Calculated properties

Formula, Symmetry, Case, Functional, Result
α-GeTe, R3m, Ru on Ge's site, r2SCAN+rVV10, "closest ruthenium–tellurium distance, charge state 0 2.65 Å; Ru displacement from the ideal lattice site, charge state 0 0.21 Å; closest ruthenium–germanium distance, charge state -3 2.44 Å; Ru displacement from the ideal lattice site, charge state -3 3.07 Å; closest ruthenium–germanium distance, charge state -4 2.42 Å; Ru displacement from the ideal lattice site, charge state -4 2.88 Å"
rhombohedral Sb2Te3, R-3m, interstitial Ru, DD-RSH-CAM, "closest ruthenium–tellurium distance, charge state +1 2.75 Å; closest ruthenium–antimony distance, charge state 0 2.72 Å; closest ruthenium–antimony distance, charge state -2 2.55 Å"